DFT results

Q: What does r2SCAN give for BaMgZn2In2 [P-3m1]?
A: The colour CIELAB (L*) is 83, the colour CIELAB (a*) is -1, the colour CIELAB (b*) is -1 and the colour CIELAB (C*) is 1.

Q: What does r2SCAN give for ScTaC [Pmmn]?
A: The states at the Fermi level per eV per atom of its element (Sc 3d) is 0.31, the states at the Fermi level per eV per atom of its element (Ta 5d) is 0.49 and the states at the Fermi level per eV per atom of its element (C 2p) is 0.062.

Task: estimate the r2SCAN result for Ti$_3$FeIr$_2$GaAl$_2$ [Amm2].
Answer: states at the Fermi level 0.30 per eV per atom

Task: estimate the r2SCAN result for La$_5$Al$_2$As [I4/mcm].
Answer: magnetisation 0.012 T and spin polarisation at Fermi level 2 %